First-principles data

r²SCAN run on Be1 N1 Na1 (Cmce, orthorhombic) finished: volumetric mass density = 2.36 g/cm³, E_compound − E_competing phases = -50 meV per atom, crystal binding energy relative to isolated atoms = 3.97 eV atom⁻¹
PBEsol+DMFT at 600 K with a fixed double counting, paramagnetic run on Ba1 Co4 P4 Y1 (P4/mmm, tetragonal) finished: band gap of the paramagnetic state from DMFT = 0.0 eV, DFT+DMFT mass enhancement factor = 1.5, Sommerfeld parameter γ per f.u. in dynamical mean-field theory (DMFT) = 48.6 mJ/(mol K²), maximum instantaneous local moment along a single axis (DMFT) = 1.40 μB, largest long-lived local moment along one axis in paramagnetic DMFT = 0.3 μB
GGA-PBEsol run on Nd1 Sb4 Sn4 (P3m1, trigonal) finished: volumetric mass density = 6.87 g/cm³, DOS at the Fermi level = 0.32 per eV per atom
r²SCAN run on GdWMoB6 (Pmma) finished: V/N = 10.0 A^3/atom
r²SCAN run on H4 Na1 Pd2 (I41/a, tetragonal) finished: net magnetization = 0.00 μB per atom
GGA-PBE run on Cu2 Hf1 Li2 S4 (Pma2, orthorhombic) finished: formation energy = -1.00 eV atom⁻¹
r²SCAN+rVV10 run on Fe1 H1 Ni1 O4 (Pc, monoclinic) finished: net magnetization = 0.00 μB per atom
r²SCAN+U with independent particles and HSE06's gap, at 589 nm run on Ni2 O7 P2 (P-31m, trigonal), gap: HSE06, wavelength: 589, thickness: 500 finished: refractive index n at 589 nm (below the direct band gap) = 1.69, optical birefringence at λ = 589 nm (provided ħω is below the direct bandgap) = 0.038
r²SCAN+D4 run on O1 Se1 Zr1 (P4/nmm, tetragonal) finished: computed VBM–CBM gap = 0.99 eV
r²SCAN run on L10 NbIr finished: volumetric mass density = 14.95 g/cm³, E_compound − E_competing phases = -1 meV per atom, crystal binding energy relative to isolated atoms = 7.37 eV atom⁻¹, DOS at the Fermi level = 0.75 per eV per atom; vs measured: density = 15.2 g/cm³ (L1_0)
r²SCAN run on Eu4N2HCl (R-3m) finished: volumetric mass density = 7.31 g/cm³, E_compound − E_competing phases = 2 meV per atom, crystal binding energy relative to isolated atoms = 4.10 eV atom⁻¹, DOS at the Fermi level = 0.70 per eV per atom
r²SCAN run on As1 Lu1 Se1 (P4/nmm, tetragonal) finished: formation energy = -1.51 eV atom⁻¹
r²SCAN run on Cu1 Lu1 Mo2 O8 (P-1, triclinic) finished: volumetric mass density = 6.23 g/cm³, E_compound − E_competing phases = 27 meV per atom, crystal binding energy relative to isolated atoms = 5.79 eV atom⁻¹
r²SCAN+rVV10 run on K2Tl2Al3F13 (P-1) finished: net magnetization = 0.00 μB per atom
optB86b-vdW run on hexagonal GaTe (P63/mmc) finished: net magnetization = 0.00 μB per atom
r²SCAN+rVV10 run on NaTl4Te2I (I4/mcm) finished: formation energy = -0.62 eV atom⁻¹
r²SCAN+rVV10 run on antifluorite Rb2Te (Fm-3m) finished: shear modulus G = 5 GPa, Young modulus = 14 GPa
r²SCAN+rVV10 run on H12 O3 Si4 (P1, triclinic) finished: net magnetization = 0.00 μB per atom
HSE run on Ca1 P2 Sn1 (I-42d, tetragonal) finished: computed VBM–CBM gap = 2.05 eV
r²SCAN+D4 run on Hg1 O2 Pt1 (P21/c, monoclinic) finished: net magnetization = 0.00 μB per atom
r²SCAN run on Al4 Cu3 O12 Sc1 (Im-3, cubic) finished: B_0 = 237 GPa
r²SCAN run on Mg1 Mn1 Rb1 Sb2 (I-4m2, tetragonal) finished: V/N = 31.2 A^3/atom
r²SCAN run on In3 Rb2 (I4/mmm, tetragonal) finished: B_0 = 19 GPa
a test of r²SCAN+U's magnetic order (no splitting calculated) run on α-NaMnO2 finished: HSE06-calculated average altermagnetic (AM) splitting of opposite-spin bands = 0.000 eV